Computed values

* La₂B₂O₄SeS (Cm): r²SCAN+D3(BJ) (remark: doubtful) conduction-band effective mass 3.78 m_0